1. Rh2GeSi (No. 31), (100) facet, 6.4 Å thick film: DFT (PBE) workfunction 4.6 eV
2. ilmenite-type ZnTiO3 (R-3), (0001) surface, 9.2 Å film: DFT (PBEsol) surface formation energy 0.6 J m-2
3. MgCuSn (F-43m), (110) surface, 8.7 Å film: DFT (PBEsol) surface formation energy 1.0 J m-2
4. Cu2HfSrSb4 (No. 99): DFT (PBE) DOS within ~0.4 eV of EF 0.361 states/eV per atom
5. AlGa4N5 (No. 82): DFT (PBEsol) B0 191 GPa
6. NiTe2, (10-10) film, about 10 Å thick: DFT (PBEsol) DOS within ~0.2 eV of EF 0.552 states/eV per atom
7. MoWTe4 (No. 31): optB88-vdW (remark: doubtful: it includes the strain energy of another functional's geometry) enthalpy of formation -0.1 eV atom⁻¹
8. zinc blende GaAs (No. 216), arsenic-site tin, site fraction 1/16: DFT (PBE) (remark: doubtful: it includes the strain energy of another functional's geometry) ΔE_sub 1.5 eV
9. Al6N3As2P (No. 157): DFT (PBEsol) theoretical density 3.403 g/cm3, average nearest-neighbor distance 2.045 angstrom, lattice parameter a 6.070 angstrom, unit-cell parameter c 5.884 angstrom, average distance between P and its 4 nearest neighbours 2.287 angstrom, average distance between As and its 4 nearest neighbours 2.360 angstrom
10. InGaAsBi (R3m), neutral As-on-Bi antisite, 28-atom cell: HSE06 hybrid DFT computed highest occupied to lowest unoccupied eigenvalue gap 0.000 eV
11. NiCo2Ir (No. 47): DFT (PBE) (remark: not the ground state) DOS within ~0.2 eV of EF 1.560 states/eV per atom, average band velocity magnitude at EF 2.365 10⁵ m/s, spin polarization around the Fermi energy -27.11 %, maximum site-projected spin moment 1.550 Bohr magnetons
12. Cd2SeTe (No. 156): PET-OMAD-S+D3(BJ) (machine-learned potential) enthalpy of formation -0.4 eV atom⁻¹
13. Ge9Si11P (P1), far pair: DFT (PBEsol) shortest P–P distance 4.570 angstrom
14. Ti2HfCN2 (Immm): r2SCAN meta-GGA DOS within ~0.2 eV of EF 0.321 states/eV per atom
15. Ge2BiSbTe5 (No. 8): DFT (PBEsol) computed highest occupied to lowest unoccupied eigenvalue gap 0.058 eV
16. orthorhombic tridymite (SiO2) (No. 20), (110) facet, 13.2 Å thick film: HSE06@PBE ionization potential (IP) 7.9 eV; vs observed: SiO2 (amorphous): ionisation energy 9.4 eV
17. HgZnMg2SeTe3 (No. 6): DFT (PBEsol) (remark: doubtful: the gap is so narrow that the bands may be inverted) directional harmonic mean hole mass ⟨1/mh*⟩⁻¹ 0.094 mₑ
18. Ti3HfLa4O14 (No. 166): DFT (PBEsol) directional harmonic mean hole mass ⟨1/mh*⟩⁻¹ 0.664 mₑ, ΔE_mix vs. Fd-3m La2Hf2O7 and Fd-3m La2Ti2O7 2.433 meV per atom
19. SrCd2As2 (P-3m1), neutral Cu interstitial, under +1.2% of biaxial strain in the (0001) plane (on the ordered crystal's own axes), 30-atom cell, from the pure elements: PBE+D4 (remark: doubtful: it includes the strain energy of another functional's geometry) formation energy E_f 1.5 eV
20. TiMoN (Imma), (100) surface, 6.2 Å film: r2SCAN meta-GGA surface formation energy 2.1 J m-2
21. Cr2PbSnO8 (No. 71): DFT (PBEsol) theoretical density 6.864 g/cm3, average nearest-neighbor distance 1.942 angstrom, lattice parameter a 6.198 angstrom, unit-cell edge length b 6.575 angstrom, unit-cell parameter c 6.624 angstrom, average distance between Pb and its 6 nearest neighbours 2.143 angstrom
22. GeSiO4 (No. 14): HSE06@PBE computed VBM–CBM gap 4.6 eV
23. Pd4Al3Ge (R3): DFT (PBEsol) lattice parameter a 6.901 angstrom, unit-cell parameter c 8.398 angstrom, theoretical density 8.332 g/cm3, average nearest-neighbor distance 2.554 angstrom, average distance between Pd and its 7 nearest neighbours 2.608 angstrom
24. 2H-WS2, sulfur-site arsenic, site fraction 1/16: rev-vdW-DF2 lattice parameter a 3.188 angstrom, unit-cell parameter c 12.25 angstrom, mean dopant–neighbour distance over the 3 closest atoms 2.544 angstrom, ΔV/V (per-atom volumes) -0.002 %
25. CoRh (No. 187), (11-20) facet, 9.2 Å thick film: DFT (PBE) workfunction 4.1 eV
26. GaIn2AsP2 (No. 9): r2SCAN meta-GGA (remark: doubtful: it includes the strain energy of another functional's geometry) enthalpy of formation -0.4 eV atom⁻¹
27. SnSi3O8 (No. 65), oxygen-site nitrogen (next to 3 Si), site fraction 1/32: DFT (PBEsol) computed largest eigenvalue gap in the neighborhood of the Fermi level 2.034 eV, computed highest occupied to lowest unoccupied eigenvalue gap 1.205 eV
28. CrW4N5 (No. 38): DFT (PBE) DOS within ~0.4 eV of EF 0.588 states/eV per atom
29. In3GaN4 (No. 8): DFT (PBE) mean atomic volume 15 A^3/atom
30. InBP2 (No. 160), neutral phosphorus vacancy (4-fold site), relative to the pure elements, supercell of 28 atoms: r2SCAN+D3(BJ) (remark: doubtful: it includes the strain energy of another functional's geometry) formation energy E_f -0.3 eV
31. In2AlGaP3As (Pmm2): DFT (PBE) computed VBM–CBM gap 0.8 eV
32. CoLaSi (No. 129), (100) facet, 4.0 Å thick film: optB86b-vdW CBM depth below vacuum 3.1 eV